Calculated properties

Task: estimate the r2SCAN+rVV10 result for ZrO₂:(La,Cl) in the polar Pca2₁ phase, 6.25% cation-site La and 3.12% anion-site Cl (stress-free, one quasi-random Zr30La2O62Cl2 cell).
Answer: ECN(La) 6.9, average first-shell bond length of La 2.416 Å, ECN(Zr) 6.5, average first-shell bond length of Zr 2.151 Å, ECN(O) 3.3 and average first-shell bond length of O 2.155 Å